Simulation summary

Q: What does r²SCAN on HSE06 geometries give for Cl on O's site next to Y on Zr's site in monoclinic ZrO2 (P21/c) (charge -1, spin 1/2, on the O site with 3 Zr at a mean 2.09 Å, about C1 symmetry, nucleus: Zr with 6 O at 2.09 to 2.29 Å and 1 Cl at 2.46 Å, with the most spin) (remark: hardly checked against measurements for such a metal; much of the isotropic part may be the PAW potential's error; the isotropic part is numerically unsure by about 3 MHz; the orbital term is left out, and may be large; the isotropic part lacks core polarization; in a test radical the isotropic part was over 25% off the all-electron value)?
A: The a_iso(⁹¹Zr) is 48.1 MHz.